Calculated properties

1. HfS2 in Fd-3m: HLE17 calculated largest Eg near the Fermi energy 1.079 eV, calculated energy gap between occupied and unoccupied states 1.079 eV; vs experiment: HfS2 (P-3m1): band gap = 1.9 eV
2. Rb2WF4Cl2 in C2/m, (0 1 0) face, 12.3 Å thin film: DFT-r2SCAN near-Fermi-level density of states (DOS, window half-width ≈ 0.2 eV) 1.011 states/eV per atom